First-principles data

According to r2SCAN, CaGeNiPdSi [Pma2, no. 28] ((2+2) SL) has a mean distance from Pd to its 4 nearest neighbours of 2.496 Å.